With r²SCAN, we obtain for FeWGe (F$\bar{4}$3m) a mean Bader basin volume V$_{Bader}$ of W of 15.8 Å^3, a mean Bader basin volume V$_{Bader}$ of Fe of 12.2 Å^3 and a mean Bader basin volume V$_{Bader}$ of Ge of 15.6 Å^3.
Calculations on Ga$_{3}$Mg$_{9}$Sr (C2/m) with r²SCAN yield a mean Bader basin volume V$_{Bader}$ of Sr of 21.9 Å^3, a mean Bader basin volume V$_{Bader}$ of Mg of 12.6 Å^3 and a mean Bader basin volume V$_{Bader}$ of Ga of 47.9 Å^3.
With r²SCAN, we obtain for Ba4PdIn3 (Pmm2) a mean Bader basin volume V$_{Bader}$ of Ba of 34.6 Å^3, a mean Bader basin volume V$_{Bader}$ of Pd of 39.1 Å^3 and a mean Bader basin volume V$_{Bader}$ of In of 45.1 Å^3.
With r²SCAN+rVV10, we obtain for SrS2 (Immm) a mean Bader basin volume V$_{Bader}$ of Sr of 19.1 Å^3 and a mean Bader basin volume V$_{Bader}$ of S of 29.8 Å^3.